Crystal, Case, Method, Remark, Result
a-InGaZnO₄ at a low density of 5.53 g/cm³, "O atom (bonded to 1 In, 1 Ga and 1 Zn; 1.62 Å from the defect) at interstitial H (charge +1; as a hydroxyl; nearest metals Zn at 2.5 Å, In at 2.6 Å, In at 2.6 Å, In at 2.7 Å and Ga at 2.9 Å)", HSE06 on r²SCAN geometries, such values missed their lab check; a learned potential made the glass, ¹⁷O QCC (C_Q) 4.97 MHz
amorphous In-Zn oxide (In:Zn = 1:2), "O atom (bonded to 1 In and 2 Zn at 1.95 to 2.05 Å), defect-free, quenched sample 2", DFT-r2SCAN, such values missed their lab check; a learned potential made the glass, ¹⁷O QCC (C_Q) 2.40 MHz; EFG tensor asymmetry 0.77
amorphous In-Ga oxide (In:Ga = 1:2), "O atom (bonded to 1 In and 2 Ga; 3.11 Å from the defect) at an O vacancy holding one H (charge +1; as H on metal; the missing O was bonded to 1 In and 2 Ga; nearest metals Ga at 1.9 Å, Ga at 2.0 Å, In at 2.3 Å, In at 3.3 Å and Ga at 3.5 Å)", LAK on r²SCAN geometries, such values missed their lab check; a learned potential made the glass, ¹⁷O QCC (C_Q) 5.61 MHz
amorphous In-Ga-Zn-O (In:Ga:Zn = 1:1:4), "O atom (bonded to 2 In and 2 Zn; 2.64 Å from the defect) at interstitial H (charge +1; as a hydroxyl; nearest metals Zn at 2.5 Å, In at 2.6 Å, Ga at 2.7 Å, In at 2.8 Å and Zn at 2.9 Å)", LAK on r²SCAN geometries, such values missed their lab check; a learned potential made the glass, ¹⁷O QCC (C_Q) 3.56 MHz